Simulation summary

SCAN run on Hf2O8RuV (space group Cmm2, no. 35) (remark: doubtful) finished: magnetic moment = 0.1 μB per atom
MACE-MPA-0 (machine-learned potential) run on 211 MAX phase AlCNb2, at 3 gigapascals finished: V/N = 15 Å³/atom
MACE-MPA-0 (machine-learned potential) run on C5MoTi2Zr2 (space group R3m, no. 160) finished: lowest q = 0 optical phonon frequency ν_opt (minus sign if imaginary) = 65.04 cm^-1
LDA (VWN) run on Ti3Co3Ge2Si (space group P-6), at 12 GPa finished: density of states within about 0.2 eV of the Fermi energy = 0.733 states/eV per atom
PBE run on Ge5STe4 (space group Cm, no. 8), (001)-plane biaxial strain: +2.4% finished: reciprocal of the direction-averaged inverse hole effective mass = 0.292 m_0, energy relative to the unstrained structure = 4.963 meV/atom, average in-plane normal stress (+ tensile, − compressive) = 1.197 GPa
PBEsol run on Al2GaSb3 (space group I-4m2, no. 119) finished: V/N = 29 Å³/atom
PBE+U run on CsMnO3Rb (space group Cmce, no. 64) finished: E_form = -1.8 eV atom⁻¹
r2SCAN run on NbO8ScSi2 (space group I-4m2, no. 119), (001)-plane biaxial strain: +2.4% finished: calculated E_gap = 3.1 eV
r2SCAN run on InLi2Ni (space group F-43m, no. 216) finished: calculated E_gap = 0.0 eV
EAM (force field) run on Co6MoW (space group P-6m2, no. 187), uniaxial strain ∥ [11-20]: +2% finished: V/N = 12 Å³/atom
PBEsol run on Cd2Pb2S5Sn (space group R3m, no. 160) finished: reciprocal of the direction-averaged inverse hole effective mass = 0.301 m_0
GFN1-xTB (tight binding) run on Pb2SeTe (space group R-3m, no. 166) finished: lowest q = 0 optical phonon frequency ν_opt (minus sign if imaginary) = -41.35 cm^-1